First-principles data

GaAlSSe2 (Cc, no. 9), neutral aluminum monovacancy (VAl), 30-atom cell; DFT (PBEsol); net spin magnetization integrated over the cell: 1 μ_B; largest on-site spin moment: 0.279 μ_B
ordered In0.5Al0.5P0.75As0.25 (R3m, no. 160), sulfur at the arsenic position (SAs) (next to 3 Al and 1 In), 1 in 6; r2SCAN meta-GGA (remark: doubtful); net spin magnetization integrated over the cell: 0.499 μ_B; largest on-site spin moment: 0.046 μ_B
ordered In0.2Ga0.8N (Cm, no. 8), manganese at the gallium position (MnGa) (site 3 of 4), 1 in 12; PBE0-1/3; net spin magnetization integrated over the cell: 4 μ_B; largest on-site spin moment: 3.499 μ_B
Cd3ZnS3Se (Cm), Cu substituting for Zn, 1 in 4; DFT (PBEsol) (remark: doubtful: the moment doesn't fit the electron count, so bands are partly filled on this k-mesh); net spin magnetization integrated over the cell: 0.555 μ_B; largest on-site spin moment: 0.163 μ_B